Calculations on CuLa2OsSi6 in Amm2 with HSE03 yield a calculated E_gap of 0.00 eV.

With PBEsol, we obtain for Ga5PAs4 in I-4m2 a volume of 22.1 Å^3/atom.

Calculations on CuMgP in P6_3mc with r2SCAN yield an electron effective mass of 0.35 m₀.

With r2SCAN, we obtain for NiRu5 in P-6m2 (+1.2% uniaxial strain parallel to [1-100]) a calculated E_gap of 0.00 eV.

Calculations on Ge3S4Se4Si in P1 with HSE06 yield a calculated E_gap of 3.08 eV.

Calculations on Pt3Ru in Cmmm with vdW-DF2 yield an average DOS within approximately ±0.2 eV of the Fermi level of 1.877 states/eV per atom and an average v_F of 2.673 10⁵ m/s.

Calculations on wurtzite-stannite Cu2HgS4Si with LDA yield a volume of 18.3 Å^3/atom.

Calculations on MoTa3 in Immm (under 8 GPa) with r2SCAN yield an average DOS within approximately ±0.2 eV of the Fermi level of 0.861 states/eV per atom and an average v_F of 5.035 10⁵ m/s.

Calculations on InBiTa2O8 in P-1 with r2SCAN yield a volume of 12.8 Å^3/atom.

With HSE06, we obtain for TaNbCo6Al4 in I4/mmm (-2.25% biaxial strain in the (001) plane) a volume of 11.6 Å^3/atom.

Calculations on AlGa2N2Sb in P3m1 with MACE-MPA-0 (machine-learned potential) (remark: doubtful: the cell is unstable against strain in DFT) yield a G_VRH of 23.91 GPa, a Hill-averaged Young's modulus of 62.93 GPa, an elastic stiffness constant C11 of 160.6 GPa, an elastic stiffness constant C12 of 75.07 GPa, an elastic stiffness constant C13 of 10.14 GPa and an elastic stiffness constant C33 of 71.11 GPa.

With mBJ, we obtain for O4PbZr in I4_1/a an electron effective mass of 0.53 m₀.

Calculations on N2OTaY in Pmc2_1 with r2SCAN yield a ΔH_f of -2.20 eV/atom.

Calculations on As5BGa2In2 in I-4m2 with r2SCAN (remark: without LO-TO splitting) yield a top zone-centre optical mode of 551 cm⁻¹.

Calculations on Al4As2NP in Amm2 (cell parameters taken from Ga4NPAs2) with HISS yield a calculated E_gap of 0.42 eV.

With PBEsol, we obtain for N2PbTiZr in Cmcm (remark: without LO-TO splitting) a top zone-centre optical mode of 809 cm⁻¹.

Calculations on HfPb2 in P4/nmm with revTPSS yield an average DOS within approximately ±0.2 eV of the Fermi level of 0.707 states/eV per atom.

Calculations on Sc2O2Se in P-3m1 (-3% uniaxial strain along [0001]) with HSE06 yield a calculated E_gap of 2.43 eV.

Calculations on C3Hf4N in P4/mmm with rSCAN (remark: doubtful: it includes the strain energy of another functional's geometry) yield a ΔH_f of -1.39 eV/atom.

With HSE06, we obtain for KRhSe2 in R3m ((0001) biaxial strain, ε_∥ = +3%, ε_⊥ = 0) a calculated E_gap of 1.59 eV.

Calculations on S6SnTi2 in P-3m1 with rVV10 (remark: doubtful: the gap is so narrow that the bands may be inverted) yield a reciprocal of the direction-averaged inverse hole effective mass of 0.681 m₀.

With PET-OMat-S (machine-learned potential), we obtain for PtTa in P4/nmm a volume of 17.0 Å^3/atom.

Calculations on Ba4ClHN2 in R-3m with PET-MAD-S 1.6 (machine-learned potential) yield a min. optical phonon freq. at Γ (imag. as negative) of 31.14 cm⁻¹.

With r²SCAN+rVV10, we obtain for CrHf2Mn3 in R-3m (-0.75% uniaxial strain parallel to [1-100]) (remark: doubtful) a net spin moment of 0.58 μB/atom.

Calculations on Zn6Se2TeS3 in P1 with r2SCAN yield a volume of 22.0 Å^3/atom.

Calculations on GeMoSi3W in Amm2 with PBEsol yield a min. optical phonon freq. at Γ (imag. as negative) of 151.4 cm⁻¹, a dimensionless electron–phonon coupling λ_el-ph of 0.096 and an electron mean free path (EMFP) at 300 K of 34.48 nm.

With HSE06, we obtain for Br2Cl2Cs2Zn in I4/mmm (remark: without LO-TO splitting) a top zone-centre optical mode of 184 cm⁻¹.

With HSE06, we obtain for spinel MgSc2Se4 (remark: without LO-TO splitting) a top zone-centre optical mode of 302 cm⁻¹.

With r2SCAN, we obtain for InS2Sc in P6_3/mmc (remark: without LO-TO splitting) a top zone-centre optical mode of 367 cm⁻¹.

Calculations on AlAsB3N3 in Pm with MACE-MPA-0 (machine-learned potential) (remark: doubtful: it relaxed to a cell whose proportions differ from the given one's by over 8%) yield a ΔH_f of -0.59 eV/atom.

With vdW-DF-C09, we obtain for BaCaF4 in Cmc21 (remark: doubtful: it includes the strain energy of another functional's geometry) a ΔH_f of -4.10 eV/atom.

With rMS-RPBEl, we obtain for Al2CuGaLa in I4mm ((001)-plane biaxial strain: -3%) a calculated E_gap of 0.00 eV.